formula & space group & case & functional & result & experiment \\
\hline
sphalerite (SZn) & - & - & PBE & Poisson's ratio (Voigt–Reuss–Hill average) 0.293; polycrystalline longitudinal elastic wave velocity v$_l$ 5.295 km s⁻¹; v$_t$ (polycrystal) 2.867 km s⁻¹; Debye temperature from elastic wave velocities 349.7 K & Poisson's ratio = 0.29 (sphalerite, CVD material), longitudinal speed of sound = 5.38 km/s (sphalerite), transverse speed of sound = 2.56 km/s (sphalerite), Debye temperature = 350 K (zinc blende, from elastic constants) \\
alpha-Sn & - & - & rev-vdW-DF2 & Poisson's ratio (Voigt–Reuss–Hill average) 0.276; Vickers hardness predicted by an empirical model 3.024 GPa; polycrystalline longitudinal elastic wave velocity v$_l$ 3.443 km s⁻¹; v$_t$ (polycrystal) 1.915 km s⁻¹; Debye temperature from elastic wave velocities 192.1 K & Debye temperature = 210 K (gray); Sn (I41/amd): Vickers hardness = 5 kgf/mm², or 0.049 GPa, longitudinal speed of sound = 3400 m/s (298 K, approximate typical value), transverse speed of sound = 1.7 km/s (approximate); Sn (beta (white tin), I41/amd): Poisson's ratio = 0.33 \\
zinc-blende AlP & F$\bar{4}$3m & - & PBE & Poisson's ratio (Voigt–Reuss–Hill average) 0.257; Vickers hardness predicted by an empirical model 7.154 GPa; polycrystalline longitudinal elastic wave velocity v$_l$ 7.923 km s⁻¹; v$_t$ (polycrystal) 4.529 km s⁻¹; Debye temperature from elastic wave velocities 544.5 K & microindentation hardness = 5.5 GPa, Debye temperature = 687 K (300 K) \\
MoO$_2$ & Fd$\bar{3}$m & keeping the MnO$_2$ lattice & PBEsol & Poisson's ratio (Voigt–Reuss–Hill average) 0.372; polycrystalline longitudinal elastic wave velocity v$_l$ 5.371 km s⁻¹; v$_t$ (polycrystal) 2.422 km s⁻¹; Debye temperature from elastic wave velocities 368.5 K & - \\
InLa$_3$O & Pm$\bar{3}$m & keeping the Pr$_3$InO lattice & PBEsol & Poisson's ratio (Voigt–Reuss–Hill average) 0.297; polycrystalline longitudinal elastic wave velocity v$_l$ 4.746 km s⁻¹; v$_t$ (polycrystal) 2.548 km s⁻¹; Debye temperature from elastic wave velocities 299.8 K & - \\
CO$_4$Ti & F$\bar{4}$3m & - & PBEsol & Poisson's ratio (Voigt–Reuss–Hill average) 0.385; polycrystalline longitudinal elastic wave velocity v$_l$ 9.386 km s⁻¹; v$_t$ (polycrystal) 4.056 km s⁻¹; Debye temperature from elastic wave velocities 538.0 K & - \\
Cd$_3$Te$_4$Zn & P$\bar{4}$3m & - & r2SCAN & Poisson's ratio (Voigt–Reuss–Hill average) 0.329; polycrystalline longitudinal elastic wave velocity v$_l$ 3.370 km s⁻¹; v$_t$ (polycrystal) 1.703 km s⁻¹; Debye temperature from elastic wave velocities 176.8 K & - \\
CsCl-type TlBr & Pm-3m & - & PBEsol & Poisson's ratio (Voigt–Reuss–Hill average) 0.321; polycrystalline longitudinal elastic wave velocity v$_l$ 2.315 km s⁻¹; v$_t$ (polycrystal) 1.189 km s⁻¹; Debye temperature from elastic wave velocities 127.8 K & Poisson's ratio = 0.323 (CsCl type, single crystal, 298 K, Hill average of single-crystal constants, ultrasonic pulse), longitudinal speed of sound = 2.133 km/s (CsCl type, single crystal, 293 K, Hill average of single-crystal constants, ultrasonic pulse), transverse speed of sound = 1.096 km/s (CsCl type, single crystal, 298 K, Hill average of single-crystal constants, ultrasonic pulse), Debye temperature = 115 K \\
VFeSb & F-43m & - & r2SCAN & Poisson's ratio (Voigt–Reuss–Hill average) 0.326; polycrystalline longitudinal elastic wave velocity v$_l$ 5.796 km s⁻¹; v$_t$ (polycrystal) 2.943 km s⁻¹; Debye temperature from elastic wave velocities 390.7 K & - \\
c-Si & - & - & PBE & Poisson's ratio (Voigt–Reuss–Hill average) 0.215; Vickers hardness predicted by an empirical model 9.466 GPa; polycrystalline longitudinal elastic wave velocity v$_l$ 8.696 km s⁻¹; v$_t$ (polycrystal) 5.242 km s⁻¹; Debye temperature from elastic wave velocities 631.1 K & Poisson's ratio = 0.27 (diamond, single crystal, 300 K), Knoop hardness = 1150 kgf/mm² (diamond, 300 K), longitudinal speed of sound = 8.47 km/s, transverse speed of sound = 5.33 km/s, Debye temperature = 645 K (single crystal, 280 K) \\
As$_4$Sn$_3$ & P$\bar{4}$3m & - & PBEsol & Poisson's ratio (Voigt–Reuss–Hill average) 0.272; polycrystalline longitudinal elastic wave velocity v$_l$ 3.600 km s⁻¹; v$_t$ (polycrystal) 2.016 km s⁻¹; Debye temperature from elastic wave velocities 221.4 K & - \\
Ag$_3$Cl$_4$Li & P$\bar{4}$3m & - & PBE & Poisson's ratio (Voigt–Reuss–Hill average) 0.425; polycrystalline longitudinal elastic wave velocity v$_l$ 2.970 km s⁻¹; v$_t$ (polycrystal) 1.075 km s⁻¹; Debye temperature from elastic wave velocities 123.0 K & - \\
I$_3$RbSn & Pm$\bar{3}$m & - & r2SCAN & Poisson's ratio (Voigt–Reuss–Hill average) 0.296; polycrystalline longitudinal elastic wave velocity v$_l$ 2.643 km s⁻¹; v$_t$ (polycrystal) 1.422 km s⁻¹; Debye temperature from elastic wave velocities 129.8 K & - \\
CuGa4 & Im-3m & - & PET-OMat-S (machine-learned potential) & Poisson's ratio (Voigt–Reuss–Hill average) 0.351; polycrystalline longitudinal elastic wave velocity v$_l$ 3.777 km s⁻¹; v$_t$ (polycrystal) 1.811 km s⁻¹; Debye temperature from elastic wave velocities 227.7 K & - \\
SrBaHf2O6 & Fm-3m & - & PBEsol & Poisson's ratio (Voigt–Reuss–Hill average) 0.246; polycrystalline longitudinal elastic wave velocity v$_l$ 6.303 km s⁻¹; v$_t$ (polycrystal) 3.659 km s⁻¹; Debye temperature from elastic wave velocities 501.5 K & - \\
MgTe & F$\bar{4}$3m & - & r²SCAN+D4 & Poisson's ratio (Voigt–Reuss–Hill average) 0.344; polycrystalline longitudinal elastic wave velocity v$_l$ 3.877 km s⁻¹; v$_t$ (polycrystal) 1.893 km s⁻¹; Debye temperature from elastic wave velocities 196.7 K & - \\